DFT results

formula, symmetry, case, functional, remark, result
GaAs, F-43m, "recoiling As atom, bonded to 4 Ga, 144-atom cell at 0 K, kicked along [1 0.08 0.09], 55° from pointing at a bonded neighbour, on a line that passes 1.5 Å from the Ga atom 4.5 Å ahead, one trajectory after a recoil of 14.3 eV", RPBE on r2SCAN geometries, not checked against measurements, maximum potential energy along the trajectory relative to the perfect crystal 11.37 eV
"SiBr4 + CH3 → SiBr3 + CH3Br (abstraction, gas phase)", -, -, transition-state theory with Eckart tunneling on PBE0-D3(BJ)//ωB97X-D3(BJ), -, log10(k_∞/cm³ molecule⁻¹ s⁻¹) at 100 °C -21.9; log10(k_∞/cm³ molecule⁻¹ s⁻¹) at 200 °C -20.0; log10(k_∞/cm³ molecule⁻¹ s⁻¹) at 300 °C -18.7; log10(k_∞/cm³ molecule⁻¹ s⁻¹) at 400 °C -17.8
amorphous In-Ga-Zn oxide (In:Ga:Zn = 1:3:6), -, "O atom (bonded to 1 Ga and 3 Zn; 3.30 Å from the defect) at an O vacancy holding two H (charge 0; as two H on metals; the missing O was bonded to 1 Ga and 3 Zn; nearest metals Ga at 1.9 Å, Zn at 2.0 Å, Zn at 2.0 Å, Zn at 2.3 Å and Ga at 3.4 Å)", DFT (r2SCAN), not checked against measurements; a learned potential made the glass; with the core hole its sign may differ, initial-state O 1s core-level binding energy shift relative to the O average in the defect-free film 0.25 eV; initial-state O 1s core-level binding energy shift relative to the same atom in the defect-free structure -0.05 eV
the Σ3 (111) twin boundary in B20 CoSi, -, -, DFT (PBEsol), not checked against measurements, work of separation per unit area 3.65 J/m^2
hydrogen-terminated silicon (100)-(2×1) with one hydrogen atom at each end of every dimer, -, "band of the antisymmetric C-H stretch of CH3 bonded to N (the lower in wavenumber of 2 such; 5 modes per cell) at the reacting site after the step Si-H* + Hf(NEtMe)4 → Si-Hf(NEtMe)3* + HNEtMe, slab model with a cell area of 1.2 nm²", r2SCAN+rVV10, "not checked against measurements; this method's intensities are noisy on Si and Ge, and weak ones by twofold or more; the product may have lower forms", out-of-plane IR intensity per cell 44 km/mol
TiN(001)/m-ZrO2(010)/TiN(001) (+5.5 O/nm²), -, "O atom (bonded to 1 H at 1.02 Å, 1 Ti at 2.02 Å and 1 Zr at 2.06 Å; bonded to the added H; 2.0 Å into the monoclinic ZrO2(010) from the electrode's outer plane) at H on O's site (2.0 Å into the monoclinic ZrO2(010) from the electrode's outer plane) in a stack", DFT (r2SCAN), one small model of the interface; includes a wider rearrangement of the stack; atoms move off their sites, "ground-state net Bader charge on the oxygen atom -1.29 e; change in the atom's electron count on creating its core hole, for bands within about 1 eV of the Fermi level 0.00"
adsorbate-free W(110), -, "N atom (bonded to H and 2 C, and to W of the surface) of intact adsorbed imidazole, 0.88 nm⁻² coverage", r2SCAN+rVV10, -, bond length d(N-H) 1.02 angstrom; shortest N–C bond 1.49 angstrom; longest N-C bond distance 1.51 angstrom; nitrogen–tungsten bond distance to the surface 2.20 angstrom; perpendicular height above the outermost heavy atom of the adsorbate-free substrate 2.1 angstrom
AlN(10-10) with all Al on-top sites singly occupied by NH2 and all N on-top sites by H, -, "band of the Al-N stretch of NH bonded to Al and Hf (mixed with the motion of the slab's own bonds; one mode per cell) at the reacting site after the step N-H* + Hf(NMe2)4 → N-Hf(NMe2)3* + HNMe2, slab model with a cell area of 0.9 nm²", r2SCAN+rVV10, noisy force constants; the product may have lower forms, ν̃_harm 817 cm⁻¹
gaseous SiCl3CH2CHCH2, -, 10 Pa in 100 Pa N2, unimolecular rate theory on CCSD(T)//PBE0-D3(BJ), the same calculation in ωB97M-V missed its lab check on main-group rates; faster routes may be missing; the program warned about an electronic state, "log k upper limit (base 10, k in s⁻¹) for total one-step unimolecular decomposition at 100 °C -26.9; log k upper limit (base 10, k in s⁻¹) for total one-step unimolecular decomposition at 200 °C -17.2; log k upper limit (base 10, k in s⁻¹) for total one-step unimolecular decomposition at 300 °C -10.9; log k upper limit (base 10, k in s⁻¹) for total one-step unimolecular decomposition at 400 °C -6.5; T at which k_uni,max = 0.01 s⁻¹ (upper bound, all one-step unimolecular decomposition channels) 545 °C"
isolated system of two neutral scandium atoms, -, "lowest-energy state found, with respect to the isolated atoms", scalar-relativistic CCSD(T), not checked against measurements, energy relative to the separated atoms at R = 2 Å 0.858 eV; energy relative to the separated atoms at R = 2.2 Å 0.459 eV
gas-phase dissociative ionization e⁻ + SiH3(iPr) → SiH2(iPr)⁺ + H + 2 e⁻, -, -, ωB97M-V//ωB97X-D3(BJ), not checked against measurements, thermochemical threshold at 0 K 10.77 eV
polar orthorhombic (Pca21) ZrO2 with Ca on 3.12% of the cation sites and compensating vacancies on 1.56% of the O sites, -, "(111) thin film, +3% epitaxial strain, one Zr31CaO63 SQS supercell, lowest unconstrained path found for ferroelectric switching of 32 f.u.", r2SCAN+rVV10, not checked against measurements, polarization reversal barrier 11.5 meV per formula unit
gas-phase dissociation OsCp⁺ → Os + Cp⁺, -, -, ωB97M-V//ωB97X-D3(BJ), "not checked against measurements; unsure, as CCSD(T) disagrees", fragmentation energy at 0 K 5.34 eV
Cl impurity at the bcc Mo Σ9 (114)[1-10] symmetric tilt GB, -, "at interstitial sites, 2.37 atoms nm⁻² of solute", DFT (r2SCAN), -, shortest Cl-Mo contact 2.35 angstrom; Q_Bader of solute Cl -0.90 e; solute-induced expansion normal to the boundary (relative to the clean boundary) 0.27 angstrom
CFBr → CBr + F (gas phase), -, -, ωB97M-V//ωB97X-D3(BJ), not checked against measurements, "bond strength (BDE, 0 K) 5.07 eV"
Si2ON2, Cmc21, Mn(Si) defect, DFT (r2SCAN), -, "nearest-neighbour distance d_NN of Mn (neighbour: O), charge +1 1.70 angstrom; displacement of Mn from the lattice site in charge state +1 0.05 angstrom; nearest-neighbour distance d_NN of Mn (neighbour: O), charge 0 1.78 angstrom; displacement of Mn from the lattice site in charge state 0 0.13 angstrom; nearest-neighbour distance d_NN of Mn (neighbour: O), charge -1 1.83 angstrom; displacement of Mn from the lattice site in charge state -1 0.20 angstrom"
gas-phase electron-impact dissociative ionization GaOBr + e⁻ → O⁺ + GaBr + 2e⁻, -, -, B2GP-PLYP-D3(BJ)//ωB97X-D3(BJ), not checked against measurements, thermochemical threshold at 0 K 16.84 eV
N vacancy with added F near the interface of Al2O3 on GaN(0001), -, "at a depth of 1.5 Å in GaN, measured from interface 1 between its Ga face (0001) and Al2O3", HISS, one site in one model; a metastable level in HSE06; the same calculation in HSE06 missed its lab check, "E_t − E_v (+2/+1), GaN 3.09 eV; E_t − E_v (+1/0), GaN 2.25 eV"
hydroxylated w-ZnO(0001) with 5.6 bridging OH nm⁻², -, "aniline adsorbed, 1.08 nm² supercell, gas pressure 10 Pa", transition-state theory on r2SCAN+rVV10, not checked against measurements; includes a rearrangement of the surface; the polar slab has an unscreened field, "common logarithm of the fraction of sites occupied by the intact molecule at equilibrium at 250 °C, disregarding reactions 0.0"
Rh5B4, P63/mmc, structure optimized with r2SCAN, LAK + Boltzmann transport with a constant relaxation time, the same calculation in r2SCAN missed its lab check on Hall coefficients for a constant mean free path; a component's sign depends on the scattering that is assumed, "ordinary R_H (B ∥ a, B → 0, 295 K) 4.80 ×10⁻¹⁰ m³/C; low-field ordinary Hall coefficient R_H at 295 K for B ∥ c -1.02 ×10⁻¹⁰ m³/C; ordinary Hall coefficient R_0 in the weak-field limit at 295 K, averaged over directions (negative for electron-like carriers) 2.86 ×10⁻¹⁰ m³/C"
gaseous RhH, -, name: rhodium monohydride, ωB97M-V//ωB97X-D3(BJ), not checked against measurements, vertical ionization energy 8.29 eV; AIE 8.26 eV; vertical EA 0.78 eV; adiabatic electron affinity EA_ad 0.78 eV; vertical detachment energy (VDE) of the anion 0.78 eV
organosilicate glass (SiCOH) with 25% of its bridges as Si-CH2-Si (Si32C16O48H32 model), -, "one Xe atom, one cell's bottleneck, ring composition 12 Si, 3 C, 9 O, center 1.57 Å from the nearest unperturbed host atom, shortest guest–host distance 2.62 Å (Xe–H)", rev-vdW-DF2 on r2SCAN+rVV10 geometries, not checked against measurements; the glass is a bond-switching model, energy barrier for permeation from the gas phase to the highest saddle point on the most favourable path through the glass 0.91 eV; migration barrier from the lowest-energy site to the highest saddle point on the most favorable path through the glass 1.30 eV
amorphous SiO2 surface with 4.1 OH nm⁻², -, "etch step (*O)2SiF2 + HF(g) + NH3(g) → (*O)SiF3 + *OH + NH3(g) (HF breaking the Si-O back bond, with NH3 as the proton's relay; once the site has reacted with 1 HF), reactant-state bonds at one Si centre: r(Si–F) = 1.57/1.58 Å, r(Si–O) = 1.59/1.61 Å, cell area = 1.45 nm²", transition-state theory on rev-vdW-DF2//r2SCAN+rVV10, "r2SCAN+rVV10 missed its lab check on barriers; a higher saddle may lie on the way; one patch of a glass that a learned potential made; one site of one small amorphous model; the products lie above the transition state; the surface is metastable, as it has a lower form", "log10 of the rate coefficient in s⁻¹ for crossing the activation barrier from the adsorbed state, 25 °C 1.4; log10 of the rate coefficient in s⁻¹ for crossing the activation barrier from the adsorbed state, 250 °C 6.1; log10 of the rate coefficient in s⁻¹ for crossing the activation barrier from the adsorbed state, 600 °C 8.6"
amorphous In-Ga-Zn-O (In:Ga:Zn = 10:1:1), -, "In atom (with a share of the trapped electrons; neighbours O at 2.16, 2.17, 2.18, 2.23 and 2.33 Å; nearest metal In at 3.15 Å; 2.03 Å from the defect) at an O vacancy (charge 0; the missing O was bonded to 3 In; nearest metals In at 1.9 Å, In at 2.0 Å, In at 2.3 Å, In at 3.5 Å and In at 3.8 Å)", LAK on r2SCAN geometries, "such values missed their lab check, which had only other elements; a learned potential made the glass; it may ionize in a larger cell", ¹¹⁵In C_Q 69 MHz; η_Q 0.51
fluorine-doped SnO2 (P42/mnm) with [F_O] = 5.7×10²⁰ cm⁻³ (1.04% of that sublattice), -, "regularly spaced neutral dopants, constrained to the pristine r2SCAN cell, no SO coupling", DFT (r2SCAN), the same calculation in HSE06 missed its lab check, calculated ΔE_g on doping (host-like band edges) -0.038 eV
gas-phase reaction Nb((CH3)3CN)(N(CH3)2)3 → Nb((CH3)3CN)(CH3NCH2)(N(CH3)2) + HN(CH3)2, -, -, transition-state theory on ωB97M(2)//PBE0-D3(BJ) with Lindemann falloff, the same calculation in ωB97M-V missed its lab check on main-group rates; the saddle lies below the separated products, upper-limit log10 k (k in s⁻¹) at 300 °C with 100 Pa of N2 as bath gas -2.3
clean ruthenium (0001) surface, -, "reaction Si(OH)(OtBu)3 → Si(OH)(OtBu)2* + OtBu* (Si(OH)(OtBu)3 = tris(tert-butoxy)(hydroxy)silane), 1.01 nm² periodic slab model", r2SCAN+rVV10, this method missed its lab check on barriers; crowded by its periodic images, barrier height measured from the adsorbed state 0.34 eV; E_TS relative to the separated reactants -1.43 eV
interstitial Li atom in a-SiC:H with 42% H, -, "defect charge +1, ensemble average over cells", DFT (r2SCAN), the glass is a bond-switching model, M_tot (initial state of migration) 0 Bohr magnetons; nearest-neighbor distance of Li in the initial state of migration 1.89 angstrom; strain energy of the amorphous host at the initial state of the hop -0.18 eV
decomposition of adsorbed Al(CH3CH(CH2)CH3)F2 to surface-bound Al(CH3CH(CH2)CH3)F and one F adatom on the Al-terminated (100) surface of RuAl, -, -, harmonic transition-state theory on optB88-vdW//rev-vdW-DF2, the same calculation in rev-vdW-DF2 missed its lab check on barriers, "log10 of the forward rate coefficient in s⁻¹ at 200 °C 2.2; log10 of the forward rate coefficient in s⁻¹ at 300 °C 4.1; log10 of the forward rate coefficient in s⁻¹ at 400 °C 5.4; log10 of the reverse rate coefficient in s⁻¹ per surface site at 300 °C, for unit coverages of the reacting species 10.5; reactive sticking coefficient at 300 °C (log10) 0.0"
isolated neutral B–La atom pair, -, "unrestricted formalism, lowest electronic state obtained", scalar-relativistic Hartree-Fock, unlike r2SCAN's, number of unpaired electrons (n_α − n_β) at r = 0.15 Å 0.00; number of unpaired electrons (n_α − n_β) at r = 0.7 Å 2; number of unpaired electrons (n_α − n_β) at r = 1.8 Å 2; number of unpaired electrons (n_α − n_β) at r = 2 Å 4
face-centred cubic iridium (111) surface carrying one tantalum adatom per surface cell, -, 102 Å² surface supercell, LAK + Boltzmann transport, the same calculation in r2SCAN missed its lab check, "fraction of drift momentum lost in surface scattering, 1 - p (0 if specular) 0.728; Δρ·d per surface, thick-film limit 4.31 μΩ cm nm; diffuse scattering cross section per defect 25.6 Å²; added resistivity × thickness versus the clean surface, scaled to one defect per nm² 1.52 μΩ cm nm"
C2H4 adsorbed on Si-terminated MnP-type RhSi(011) (axes b < a < c), -, -, optB88-vdW//rev-vdW-DF2, the same calculation in rev-vdW-DF2 missed its lab check, "surface binding energy of the adsorbate, E_b (negative if bound) -1.08 eV; formation energy relative to CH4(g) and H2(g) 1.24 eV"